{"formula": "Heusler Co2MnGa", "sg": "Fm-3m", "case": "-1.6% uniaxial strain along [110]", "xc": "GGA-PBEsol", "density [g/cm³]": 9.065, "mean distance to the nearest neighbour [Å]": 2.425, "shortest distance from Ga to its first shell of neighbours [Å]": 2.425, "longest distance from Ga to its first shell of neighbours [Å]": 2.444, "mean transverse strain [%]": 0.525}
{"formula": "BrHILu", "sg": "P3̄m1, #164", "case": "ordered, space group P3̄m1, 15% unlike pairs", "xc": "HSE06+D3", "density [g/cm³]": 6.633, "mean distance to the nearest neighbour [Å]": 2.592, "lattice constant a [Å]": 3.831, "lattice constant c [Å]": 30.15}
{"formula": "WNi2Zn3", "sg": "P4/mmm", "xc": "r²SCAN", "density [g/cm³]": 10.90, "mean distance to the nearest neighbour [Å]": 2.517, "lattice constant a [Å]": 2.668, "lattice constant c [Å]": 10.64, "mean distance from the W site to its 12 nearest neighbours [Å]": 2.756}
{"formula": "ordered TlAlSe₁.₅Te₀.₅", "sg": "Pm, #6", "xc": "rev-vdW-DF2", "density [g/cm³]": 5.848, "mean distance to the nearest neighbour [Å]": 2.516, "lattice constant a [Å]": 6.993, "lattice constant b [Å]": 3.949, "lattice constant c [Å]": 8.822, "β of the conventional cell [°]": 105.4}
{"formula": "Ti2NbGa2", "sg": "P4/mbm", "xc": "r²SCAN", "density [g/cm³]": 6.667, "mean distance to the nearest neighbour [Å]": 2.575, "lattice constant a [Å]": 7.004, "lattice constant c [Å]": 3.332, "mean distance from the Ti site to its 6 nearest neighbours [Å]": 2.668}
{"formula": "Ca₄Au₂O (calcium gold oxide)", "sg": "P2₁/m, #11", "xc": "r²SCAN", "density [g/cm³]": 5.152, "mean distance to the nearest neighbour [Å]": 2.431, "lattice constant a [Å]": 6.717, "lattice constant b [Å]": 6.965, "lattice constant c [Å]": 8.239, "β of the conventional cell [°]": 107.5}
{"formula": "Rb₂CoF₆ (rubidium cobalt fluoride)", "sg": "Fm3̄m, #225", "case": "uniaxial [001] strain of -1.2%", "xc": "r²SCAN", "density [g/cm³]": 3.755, "mean distance to the nearest neighbour [Å]": 2.106, "shortest distance from Rb to its first shell of neighbours [Å]": 3.001, "longest distance from Rb to its first shell of neighbours [Å]": 3.022, "mean transverse strain [%]": 0.403}
{"formula": "CuGaTi₂S₆ (copper gallium titanium sulfide)", "sg": "R3, #146", "xc": "GGA-PBEsol", "density [g/cm³]": 4.069, "mean distance to the nearest neighbour [Å]": 2.359, "lattice constant a [Å]": 6.012, "lattice constant c [Å]": 16.48, "mean distance from the S site to its first shell of neighbours [Å]": 2.410}
{"formula": "CdGeNa₂Se₂Te₂", "sg": "Fmm2, #42", "xc": "r²SCAN", "density [g/cm³]": 4.118, "mean distance to the nearest neighbour [Å]": 2.590, "lattice constant a [Å]": 8.418, "lattice constant b [Å]": 8.824, "lattice constant c [Å]": 13.99, "mean distance from the Na site to its 4 nearest neighbours [Å]": 2.941}
{"formula": "Y4SeS3", "sg": "Cmmm", "xc": "r²SCAN", "density [g/cm³]": 5.047, "mean distance to the nearest neighbour [Å]": 2.742, "lattice constant a [Å]": 7.923, "lattice constant b [Å]": 11.18, "lattice constant c [Å]": 3.943, "mean distance from the Y site to its 6 nearest neighbours [Å]": 2.797}
{"formula": "Hg2Sn2AsSb3", "sg": "Amm2", "xc": "GGA-PBEsol", "density [g/cm³]": 6.801, "mean distance to the nearest neighbour [Å]": 2.711, "lattice constant a [Å]": 9.111, "lattice constant b [Å]": 9.067, "lattice constant c [Å]": 12.76}
{"formula": "SrPt4Bi6", "sg": "C2/c", "xc": "r²SCAN", "density [g/cm³]": 11.70, "mean distance to the nearest neighbour [Å]": 2.772, "lattice constant a [Å]": 9.598, "lattice constant b [Å]": 9.304, "lattice constant c [Å]": 13.49, "β of the conventional cell [°]": 91.49}
{"formula": "C₃H₁₂InN", "sg": "R3m, #160", "xc": "rVV10", "density [g/cm³]": 1.670, "mean distance to the nearest neighbour [Å]": 1.276, "mean distance from the In site to its 3 nearest neighbours [Å]": 1.756}
{"formula": "LaAlPAs", "sg": "Cm", "xc": "r²SCAN", "density [g/cm³]": 4.314, "mean distance to the nearest neighbour [Å]": 2.490, "lattice constant a [Å]": 14.41, "lattice constant b [Å]": 4.141, "lattice constant c [Å]": 7.154, "β of the conventional cell [°]": 101.4}
{"formula": "P₄Te₃", "sg": "R3̄m, #166", "xc": "r2SCAN+D3(BJ)", "density [g/cm³]": 5.401, "mean distance to the nearest neighbour [Å]": 2.632, "lattice constant a [Å]": 3.778, "lattice constant c [Å]": 75.60, "mean distance from the P site to its first shell of neighbours [Å]": 2.649}
{"formula": "U₂Fe₃Si (uranium iron silicide)", "sg": "P6₃/mmc, #194", "experiment": "a = 5.145, c = 7.717 Å (MgZn2 type)", "xc": "GGA-PBEsol", "density [g/cm³]": 13.67, "mean distance to the nearest neighbour [Å]": 2.467, "lattice constant a [Å]": 5.074, "lattice constant c [Å]": 7.320, "mean distance from the Si site to its 6 nearest neighbours [Å]": 2.351}
{"formula": "K₂SrCdSb₂ (potassium strontium cadmium antimonide)", "sg": "P4̄m2, #115", "xc": "HSE", "density [g/cm³]": 3.879, "mean distance to the nearest neighbour [Å]": 3.310, "lattice constant a [Å]": 5.128, "lattice constant c [Å]": 8.495, "mean distance from the K site to its 9 nearest neighbours [Å]": 3.866}
{"formula": "HfSSe₇V₃", "sg": "Cm, #8", "xc": "r2SCAN+rVV10", "density [g/cm³]": 5.944, "mean distance to the nearest neighbour [Å]": 2.477, "lattice constant a [Å]": 24.90, "lattice constant b [Å]": 3.471, "lattice constant c [Å]": 6.096, "β of the conventional cell [°]": 103.7}
{"formula": "ordered In₀.₂₅Ga₀.₂₅Al₀.₅Sb", "sg": "R3m, #160", "xc": "r²SCAN", "density [g/cm³]": 4.898, "mean distance to the nearest neighbour [Å]": 2.686, "lattice constant a [Å]": 4.428, "lattice constant c [Å]": 43.45, "mean distance from the Sb site to its 4 nearest neighbours [Å]": 2.714}
{"formula": "BaIO₆Y", "sg": "P312, #149", "xc": "GGA-PBEsol", "density [g/cm³]": 4.993, "mean distance to the nearest neighbour [Å]": 2.026, "lattice constant a [Å]": 5.612, "lattice constant c [Å]": 5.477, "mean distance from the Y site to its 6 nearest neighbours [Å]": 2.250}
{"formula": "intermetallic TaCu₂", "sg": "Fd3̄m, #227", "case": "(110) in-plane biaxial strain of +1.6%", "xc": "r²SCAN", "density [g/cm³]": 12.44, "mean distance to the nearest neighbour [Å]": 2.553, "shortest distance from Cu to its first shell of neighbours [Å]": 2.387, "longest distance from Cu to its first shell of neighbours [Å]": 2.468, "strain normal to the (110) plane [%]": -1.714}
{"formula": "CuPS₂", "sg": "R3m, #160", "xc": "GGA-PBEsol", "density [g/cm³]": 3.640, "mean distance to the nearest neighbour [Å]": 2.190, "lattice constant a [Å]": 3.980, "lattice constant c [Å]": 15.82, "mean distance from the P site to its 4 nearest neighbours [Å]": 2.274}
{"formula": "Ge₂SrTe₃", "sg": "P3̄m1, #164", "xc": "HSE", "density [g/cm³]": 5.649, "mean distance to the nearest neighbour [Å]": 3.073, "lattice constant a [Å]": 4.375, "lattice constant c [Å]": 10.92, "mean distance from the Ge site to its 6 nearest neighbours [Å]": 3.028}
{"formula": "intermetallic Zr₃NbMn₄", "sg": "Pmmm, #47", "xc": "GGA-PBEsol", "density [g/cm³]": 8.051, "mean distance to the nearest neighbour [Å]": 2.653, "lattice constant a [Å]": 3.111, "lattice constant b [Å]": 4.414, "lattice constant c [Å]": 8.808, "mean distance from the Zr site to its first shell of neighbours [Å]": 2.848}
{"formula": "Mg₅Se₃Te₄Zn₂", "sg": "R3m, #160", "xc": "r²SCAN", "density [g/cm³]": 4.092, "mean distance to the nearest neighbour [Å]": 2.618, "lattice constant a [Å]": 4.340, "lattice constant c [Å]": 74.61, "mean distance from the Mg site to its 4 nearest neighbours [Å]": 2.674}
{"formula": "ordered HfS₁.₅Te₀.₅", "sg": "P3m1, #156", "xc": "r2SCAN+D3(BJ)", "density [g/cm³]": 6.607, "mean distance to the nearest neighbour [Å]": 2.597, "lattice constant a [Å]": 3.704, "lattice constant c [Å]": 12.28, "mean distance from the Hf site to its 6 nearest neighbours [Å]": 2.626}
{"formula": "V₄TiC₅ (vanadium titanium carbide)", "sg": "R3̄m, #166", "xc": "r²SCAN", "density [g/cm³]": 5.672, "mean distance to the nearest neighbour [Å]": 2.079, "lattice constant a [Å]": 2.957, "lattice constant c [Å]": 36.14, "mean distance from the V site to its 6 nearest neighbours [Å]": 2.080}
{"formula": "intermetallic CaYAg₂Ga₄", "sg": "Amm2, #38", "xc": "r²SCAN", "density [g/cm³]": 6.603, "mean distance to the nearest neighbour [Å]": 2.734, "lattice constant a [Å]": 6.644, "lattice constant b [Å]": 4.553, "lattice constant c [Å]": 10.37, "mean distance from the Ag site to its 9 nearest neighbours [Å]": 2.868}
{"formula": "AuPd2In2", "sg": "I4mm", "xc": "r²SCAN", "density [g/cm³]": 11.45, "mean distance to the nearest neighbour [Å]": 2.703, "lattice constant a [Å]": 3.619, "lattice constant c [Å]": 14.16, "mean distance from the Pd site to its 9 nearest neighbours [Å]": 2.864}
{"formula": "C4H7BrINO2", "sg": "Cc", "xc": "HSE", "density [g/cm³]": 1.946, "mean distance to the nearest neighbour [Å]": 1.314, "lattice constant a [Å]": 15.82, "lattice constant b [Å]": 6.027, "lattice constant c [Å]": 12.98, "β of the conventional cell [°]": 121.9}
{"formula": "intermetallic BaRu₂Ga₅", "sg": "Immm, #71", "xc": "r²SCAN", "density [g/cm³]": 6.801, "mean distance to the nearest neighbour [Å]": 2.568, "lattice constant a [Å]": 4.301, "lattice constant b [Å]": 7.113, "lattice constant c [Å]": 10.98, "mean distance from the Ru site to its 7 nearest neighbours [Å]": 2.503}
{"formula": "MnRh2Al4", "sg": "P4/mmm", "xc": "r²SCAN", "density [g/cm³]": 5.928, "mean distance to the nearest neighbour [Å]": 2.539, "lattice constant a [Å]": 4.171, "lattice constant c [Å]": 5.936, "mean distance from the Al site to its 12 nearest neighbours [Å]": 2.767}